Calculated properties

r2SCAN meta-GGA gives BaBiF5 in C2/c an elastic constant (C44) of 27.3 GPa, an elastic constant (C55) of 42.8 GPa, an elastic constant (C66) of 10.6 GPa, an elastic constant (C15) of 5.0 GPa, an elastic constant (C25) of 8.9 GPa and an elastic constant (C35) of 6.0 GPa.

r2SCAN meta-GGA gives Cu2ZnB2O6 in P21/c an elastic constant (C44) of 86.6 GPa, an elastic constant (C55) of 49.1 GPa, an elastic constant (C66) of 30.3 GPa, an elastic constant (C15) of 42.8 GPa, an elastic constant (C25) of 45.2 GPa and an elastic constant (C35) of 82.4 GPa.

r²SCAN+rVV10 gives Ba2ZnInN in P21/m an elastic constant (C11) of 51.9 GPa, an elastic constant (C12) of 23.4 GPa, an elastic constant (C13) of 31.8 GPa, an elastic constant (C22) of 54.7 GPa, an elastic constant (C23) of 27.2 GPa and an elastic constant (C33) of 42.0 GPa.

r2SCAN meta-GGA gives Sc2Ru5GaSi2 in P4/mbm an elastic constant (C11) of 276 GPa, an elastic constant (C12) of 183 GPa, an elastic constant (C13) of 133 GPa, an elastic constant (C33) of 340 GPa, an elastic constant (C44) of 94.8 GPa and an elastic constant (C66) of 110 GPa.

r²SCAN+rVV10 predicts that Cs2B12Br12 in R-3 has an elastic constant (C11) of 16.8 GPa, an elastic constant (C12) of 9.5 GPa, an elastic constant (C13) of 7.4 GPa, an elastic constant (C33) of 13.8 GPa, an elastic constant (C44) of 5.5 GPa and an elastic constant (C14) of -1.4 GPa.

r2SCAN meta-GGA gives BaGeB2Se6 in P1 an elastic constant (C44) of 18.3 GPa, an elastic constant (C55) of 30.1 GPa, an elastic constant (C66) of 12.4 GPa, an elastic constant (C14) of 0.2 GPa, an elastic constant (C15) of 0.6 GPa and an elastic constant (C16) of -2.5 GPa.

r2SCAN meta-GGA gives Sc4Cu2AgGa in R-3m an elastic constant (C11) of 157 GPa, an elastic constant (C12) of 65.4 GPa, an elastic constant (C13) of 54.1 GPa, an elastic constant (C33) of 167 GPa, an elastic constant (C44) of 36.5 GPa and an elastic constant (C14) of -17.0 GPa.

r²SCAN+U predicts that farringtonite-type Co3(PO4)2 has an elastic constant (C44) of 40.6 GPa, an elastic constant (C55) of 31.0 GPa, an elastic constant (C66) of 32.4 GPa, an elastic constant (C15) of -5.9 GPa, an elastic constant (C25) of 1.4 GPa and an elastic constant (C35) of -14.8 GPa.

r2SCAN meta-GGA gives Ba6PtAg2 in P21/c an elastic constant (C46) of -0.4 GPa.

r2SCAN meta-GGA gives BaSrGa2Si2 in P63/mmc an elastic constant (C11) of 135 GPa, an elastic constant (C12) of 33.2 GPa, an elastic constant (C13) of 23.2 GPa, an elastic constant (C33) of 89.6 GPa and an elastic constant (C44) of 41.1 GPa.

r2SCAN meta-GGA gives Ni2Pd5 in I4/mmm an elastic constant (C11) of 290 GPa, an elastic constant (C12) of 111 GPa, an elastic constant (C13) of 171 GPa, an elastic constant (C33) of 228 GPa, an elastic constant (C44) of 90.3 GPa and an elastic constant (C66) of 52.5 GPa.

r2SCAN meta-GGA gives La(SO4)Cl in P21/c an elastic constant (C46) of -5.1 GPa.

r²SCAN+U predicts that CuNi2(PO4)2 in P21/c has an elastic constant (C46) of -0.7 GPa.

r2SCAN meta-GGA predicts that Mg2Cu7Al12 in P-6 has an elastic constant (C11) of 195 GPa, an elastic constant (C12) of 52.4 GPa, an elastic constant (C13) of 88.3 GPa, an elastic constant (C33) of 75.4 GPa and an elastic constant (C44) of 53.0 GPa.

r²SCAN+rVV10 gives YSb3S6 in P21/m an elastic constant (C46) of 8.7 GPa.

r2SCAN meta-GGA gives HfFeSi in Pnma an elastic constant (C11) of 289 GPa, an elastic constant (C12) of 141 GPa, an elastic constant (C13) of 77.0 GPa, an elastic constant (C22) of 238 GPa, an elastic constant (C23) of 112 GPa and an elastic constant (C33) of 302 GPa.

r2SCAN meta-GGA predicts that Cu6Zn in R-3 has an elastic constant (C15) of -24.8 GPa.

r2SCAN meta-GGA gives Ca2ZnN2 in C2/m an elastic constant (C46) of 4.4 GPa.

r2SCAN meta-GGA gives Sc5Au2Sb in I4/mcm an elastic constant (C11) of 120 GPa, an elastic constant (C12) of 59.5 GPa, an elastic constant (C13) of 65.3 GPa, an elastic constant (C33) of 107 GPa, an elastic constant (C44) of 51.0 GPa and an elastic constant (C66) of 25.2 GPa.

r²SCAN+rVV10 gives NbBr4 in C2/m an elastic constant (C44) of 7.5 GPa, an elastic constant (C55) of 5.2 GPa, an elastic constant (C66) of 8.0 GPa, an elastic constant (C15) of -3.0 GPa, an elastic constant (C25) of 0.8 GPa and an elastic constant (C35) of 0.2 GPa.

r2SCAN meta-GGA gives CuCoAlSe4 in P4122 an elastic constant (C11) of 129 GPa, an elastic constant (C12) of 68.6 GPa, an elastic constant (C13) of 67.2 GPa, an elastic constant (C33) of 127 GPa, an elastic constant (C44) of 32.7 GPa and an elastic constant (C66) of 30.2 GPa.

r²SCAN+U gives Ba2MnGe2O7 in P-421m an elastic constant (C11) of 121 GPa, an elastic constant (C12) of 66.5 GPa, an elastic constant (C13) of 54.4 GPa, an elastic constant (C33) of 114 GPa, an elastic constant (C44) of 31.3 GPa and an elastic constant (C66) of 35.9 GPa.

r²SCAN+U gives Y2ZnCrO6 in P-1 an elastic constant (C24) of -3.9 GPa, an elastic constant (C25) of -23.7 GPa, an elastic constant (C26) of -25.6 GPa, an elastic constant (C34) of -20.7 GPa, an elastic constant (C35) of -38.7 GPa and an elastic constant (C36) of 2.0 GPa.

r²SCAN+rVV10 predicts that Rb2Cr2US6 in C2/m has an elastic constant (C46) of 7.8 GPa.